I-covered Ru(0001) at a coverage of 11.9 I atoms/nm², starting from the clean surface, in-plane supercell area: 0.76 nm2 by RPBE//r2SCAN+rVV10 (remark: a rebuilt layer, which a real surface needn't reach; r2SCAN+rVV10 missed its lab check on level shifts) => work function 5.54 eV, change in work function from the unmodified surface 0.75 eV
Al3Ni2 [P-3m1, #164], unsupported nanowire of diameter 0.84 nm with its axis along [0001], made, Al12Ni8 per period, 20 atoms in total by RPBE on rescaled r2SCAN geometries (remark: this method missed its lab check on elements' work functions) => work function 4.36 eV